Simulation summary

Formula, Symmetry, Case, Theory, Remark, Result
Ta3V4Sn, P4/mmm, "neutral vanadium antisite on the Ta site (site 1 of 3), 32-atom host supercell", r²SCAN+D3(BJ)+SOC, -, density of states within about 0.4 eV of the Fermi level 1.066 states/eV per atom
Ba3LaY3O9, R3, -, HSE, "doubtful: the cells may differ in a second way, such as a distortion that only some of them made, so their differences needn't come from the stated change", computed band gap 5.05 eV
(100)-oriented CsBeF3 surface, P2_12_12_1, d_slab = 4.8 Å, r²SCAN, -, surface energy 0.20 J/m²
Li3As, P63/mmc, "(0001) surface, 7.8 Å film", r²SCAN, -, ionization potential 3.08 eV
MoPt9Cu2, P4/mmm, "neutral Mo vacancy (V_Mo), 48-atom host supercell", r²SCAN, -, density of states within about 0.4 eV of the Fermi level 0.911 states/eV per atom
(010)-oriented Ba6NO3F2 surface, C2/m, d_slab = 17.6 Å, vdW-DF-C09, -, density of states within about 0.2 eV of the Fermi level 0.252 states/eV per atom
Pb2Sn2SSe3, P4mm, "(110) surface, 14.9 Å film", LDA, -, ionization potential 4.35 eV
(001)-oriented TiNiAl2 surface, Cmcm, d_slab = 9.4 Å, HSE, -, density of states within about 0.2 eV of the Fermi level 0.500 states/eV per atom
ScCu2Si2, I4/mmm, "neutral Cu vacancy (V_Cu), vs. pure elements, 25 atoms/cell", PET-OMat-S (machine-learned potential), -, formation energy 0.97 eV
Sc4TiSb5, -, "thin (001)-oriented layer, thickness ≈ 14 Å, indexed as {100} in the underlying cubic cell, Y substituted for the outermost Sc", HSE, -, computed band gap 0.00 eV
BaPdGe3, I4mm, "(100) surface, 9.1 Å film", r²SCAN+SOC, -, work function 3.69 eV
Fe4Ge, -, "thin (110)-oriented layer, ≈9 Å thick, Fe → Mo substitution at the outermost Fe sites", GGA-PBEsol, -, mean distance to the nearest neighbour 2.418 Å; height between the outermost atoms 7.787 Å; distance from a replaced site to the nearest atom of the rest of the film 2.397 Å
CaAl2O4 (monocalcium aluminate), P2_1/m, "H incorporated on the O sublattice (H_O) (site 3 of 4), 1 in every 16 substituted", GGA-PBEsol, -, net spin moment of the cell 1 μB; largest spin moment on one atom 0.100 μB
cotunnite-type calcium fluoride, -, "Ba incorporated on the Ca sublattice (Ba_Ca), 1 in every 8 substituted", r²SCAN, -, substitution energy 0.78 eV
SnMoS3Se, C2/m, -, HISS, -, density of states within about 0.4 eV of the Fermi level 0.258 states/eV per atom
Au6Cu2Ga, C2/m, "neutral Au-on-Ga antisite, 36-atom cell", r²SCAN, -, density of states within about 0.4 eV of the Fermi level 0.274 states/eV per atom
HfTi3Si2C6, P3m1, "Ta incorporated on the Hf sublattice (Ta_Hf), 1 in every 4 substituted", mTASK, -, computed widest gap near the Fermi level 1.147 eV; computed gap between filled and empty levels 0.000 eV
Pb6Te3Se2S, Pmm2, -, PET-OMat-S (machine-learned potential), -, formation energy -0.47 eV per atom
Pb8SeSTe6, P-1, -, GFN1-xTB (tight binding), -, shear modulus (Hill average) 48.92 GPa; Young's modulus (Hill average) 125.7 GPa; highest zone-centre vibration of the computed cell 226.3 cm⁻¹; energy of mixing from Pb4STe3 and Pb4SeTe3 in the C2/m structure 1.458 meV/atom; Poisson's ratio (Hill average) 0.285; longitudinal speed of sound in a polycrystal 4.194 km/s
(11-20)-oriented Ga3AlPAs3 surface, P3m1, d_slab = 7.9 Å, r²SCAN, -, electron affinity 3.78 eV
Pb2SnSTeSe, Cmcm, -, GGA-PBEsol, -, formation energy -0.39 eV per atom
LaAg2CdIn, P4/mmm, -, r²SCAN, -, formation energy -0.28 eV per atom
(101)-oriented Nb5W4Mo surface, P4/mmm, d_slab = 12.6 Å, r²SCAN+SOC, doubtful: it includes the strain energy of another functional's geometry, surface energy 3.36 J/m²
Pb2SeTe, Pmn21, -, GGA-PBEsol, -, volume 31.1 Å³ per atom